First-principles data

HSE06 predicts that the point defect Hf_{W} in WRh3 (#194) (1 in 6) has a substitution energy of -2.37 eV.

HSE06 gives the point defect Mo_{Ta} in Ba2LuTaO6 (#225) (1 in 4) a net spin moment of the cell of 1 μB and a largest spin moment on one atom of 0.810 μB.

PBEsol predicts that N substituting for O in Zr3C2O (C2/m) (1 in 6) has a substitution energy of 1.80 eV.

r²SCAN predicts that the point defect V_{Si}[0] in BaSrSi (#216) (24-atom cell, from the pure elements) has a defect formation energy of 1.69 eV.

PBEsol predicts that Mg4TiIn (#38) has a volume of 21.1 Å³/atom.

r2SCAN+SOC gives LaCuHf2N4 (Cmcm) a volume of 12.7 Å³/atom.

HSE12s gives the point defect Ca_{Y} in MgYScAl (#216) (1 in 8) a density of states within about 0.4 eV of the Fermi level of 0.523 states/eV per atom.

MACE-MPA-0 (machine-learned potential) predicts that Ba3SrAu2O (Immm) has an elastic Debye temperature of 164.2 K.

MS1 predicts that the point defect V_{Se}[0] (site 2 of 3) in ordered Ga2Se1.5Te1.5 (#8) (30-atom cell, from the pure elements) (remark: doubtful: it includes the strain energy of another functional's geometry) has a defect formation energy of 2.12 eV.

PET-MAD-S 1.6 (machine-learned potential) gives Y substituting for In in phi-AgIn2 (I4/mcm) (1 in 16) a substitution energy of -1.48 eV.

MS0 gives the point defect Be_{Cd} in chalcopyrite CdGeAs2 (1 in 8) (remark: doubtful: it includes the strain energy of another functional's geometry) a substitution energy of 0.02 eV.

HSE06 predicts that PdNiCuSn (#47) has a density of states within about 0.4 eV of the Fermi level of 0.315 states/eV per atom.

In the lab, Nb3Sn (Pm-3n) shows a density of 8.95 g/cm³ (Cr3Si type) and a = 5.29 Å (powder, 288 K, pulverized single crystal, X-ray diffraction). r²SCAN predicts that cubic Nb3Sn has a density of 8.857 g/cm³, a mean distance to the nearest neighbour of 2.729 Å, a lattice constant a of 5.302 Å and a mean distance from Sn to its 12 nearest neighbours of 2.964 Å.

r2SCAN+rVV10 predicts that VTaCSe2 (#156) has a density of states within about 0.2 eV of the Fermi level of 0.220 states/eV per atom.

PBEsol gives the IrGeP(100) surface (#31) (10.1 Å film) a work function of 4.82 eV.

HSE06 predicts that a neutral Sn-on-Te antisite (next to 2 Hg, 1 Pb and 3 Sn) in Pb2Sn3HgTe6 (P-1) (36-atom cell, from the pure elements) (remark: doubtful: it includes the strain energy of another functional's geometry) has a defect formation energy of 0.89 eV.

mBEEF predicts that Mg2CdZnSe4 (P3m1) has a mean electron mass of 0.18 m_e.

HSEsol predicts that the point defect Mn_{Mg} in MgY4AuZn2 (#166) (1 in 4) has a density of states within about 0.4 eV of the Fermi level of 0.557 states/eV per atom, a spin polarisation near the Fermi level of -0.11 %, a net spin moment of the cell of 4.321 μB and a largest spin moment on one atom of 4.672 μB.

PBEsol predicts that the L10 VRh(101) surface (10.8 Å film) (remark: doubtful: the cells may differ in a second way, such as a distortion that only some of them made, so their differences needn't come from the stated change) has a work function of 4.55 eV.

HSE06 predicts that the AcZn2VN4(100) surface (#121) (8.0 Å film) has a computed band gap of 1.40 eV.

PET-OMat-S (machine-learned potential) predicts that MoCu5 (R32) has an energy of formation of 0.29 eV/atom.

r²SCAN predicts that CsSnF2Br (Cm) (remark: doubtful: it includes the strain energy of another functional's geometry) has an energy of formation of -2.26 eV/atom.

PBEsol gives a slab model of the (111) surface of DyAl3 (about 7 Å thick, with Li for the outermost Dy) (remark: doubtful) a net moment of 0.38 μB/atom.

r²SCAN predicts that Sb substituting for P in Sc2PAs (R-3m) (1 in 13) has a lattice constant a of 3.833 Å, a lattice constant c of 18.76 Å, a mean distance from the doped site to its 6 nearest neighbours of 2.823 Å and a change in volume per atom of 1.257 %.

AM05 gives the point defect In_{Ga}[0] (site 1 of 2) in InGa3Al2N6 (#3) (24-atom cell, from the pure elements) (remark: doubtful: it includes the strain energy of another functional's geometry) a defect formation energy of 1.71 eV.

r²SCAN gives Cd3SeTe2 (#8) a computed widest gap near the Fermi level of 0.990 eV and a computed gap between filled and empty levels of 0.990 eV.

vdW-DF3-opt2 gives the point defect Bi_{Te} (next to 2 Hf and 1 Zr) in ordered Hf0.75Zr0.25S1.25Te0.75 (#6) (1 in 6) a substitution energy of 1.30 eV.

r²SCAN predicts that the GeSb2Te4(10-11) surface (#166) (7.3 Å film) has a density of states within about 0.2 eV of the Fermi level of 0.465 states/eV per atom.

rMS-RPBEl gives the BaPtAl2(001) surface (#63) (11.0 Å film) (remark: doubtful: it includes the strain energy of another functional's geometry) a surface energy of 0.92 J/m2.

PBEsol predicts that the Nb7Fe6 mu phase(10-11) surface (4.2 Å film) has a computed band gap of 0.00 eV.

r²SCAN predicts that B1 InSe has a lattice constant a of 5.863 Å.

PBEsol predicts that the point defect Be_{Ga} in SC16 GaAs (1 in 32) has a substitution energy of 0.35 eV.